ωB97X-D3(BJ) predicts that the transition state of the gas-phase protolysis Ni(dmap)2 + N2H4 → Ni(NH2NH)(dmap) + Hdmap (singlet path; Hdmap: 1-dimethylamino-2-propanol, dmap: 1-dimethylamino-2-propoxide) (remark: spin-contaminated) has a bond-forming H···O distance of 1.13 Å and a Mayer bond order of the forming H-O bond of 0.60.
ωB97X-D3(BJ) gives the gas-phase conversion of Rh(CH3O)F5 to Rh(CH3O)2F4 via protonolysis by CH3OH with release of HF a length of the reacting H–O bond in the second reactant of 0.96 Å and a Mayer bond order in reactant 2 of the H–O bond involved in the reaction of 0.98.
ωB97X-D3(BJ) gives the first-order saddle point on the gas-phase protolysis pathway from Nb(CH3O)5 + N2H4 to Nb(NH2NH)(CH3O)4 + CH3OH (along the singlet reaction coordinate) a bond-forming H···O distance of 1.14 Å and a Mayer bond order of the forming H-O bond of 0.59.